Simulation summary

According to r2SCAN, a vacancy–W defect pair (V(O)–W(Hf)) in monoclinic HfO2 has a minimum computed energy of the pair at 3.57 Å relative to the pair at its shortest separation (total charge +4) of -0.06 eV, a minimum computed energy of the pair at 3.73 Å relative to the pair at its shortest separation (total charge +4) of -0.12 eV, a minimum computed energy of the pair at 3.92 Å relative to the pair at its shortest separation (total charge +4) of -0.01 eV, a minimum computed energy of the pair at 4.28 Å relative to the pair at its shortest separation (total charge +4) of -0.20 eV, a minimum computed energy of the pair at 4.52 Å relative to the pair at its shortest separation (total charge +4) of -0.13 eV and a minimum computed energy of the pair at 4.77 Å relative to the pair at its shortest separation (total charge +4) of -0.17 eV.
According to r2SCAN, a Zn–Sn defect pair (Zn(Si)–Sn(Si)) in diamond cubic Si has a minimum computed energy of the pair at 3.85 Å relative to the pair at its shortest separation (total charge -2) of 0.01 eV, a minimum computed energy of the pair at 4.52 Å relative to the pair at its shortest separation (total charge -2) of -0.05 eV and a minimum computed energy of the pair at 5.45 Å relative to the pair at its shortest separation (total charge -2) of -0.02 eV.
At the r2SCAN level, a C–B defect pair (C(Ga)–B(Ga)) in wurtzite GaN (space group P6_3mc) shows a minimum computed energy of the pair at 4.5 Å relative to the pair at its shortest separation (total charge +1) of 0.55 eV.
At the r2SCAN level, an Y–Ca defect pair (Y(Al)–Ca(Al)) in wurtzite AlN shows a minimum computed energy of the pair at 4.37 Å relative to the pair at its shortest separation (total charge -1) of -0.16 eV.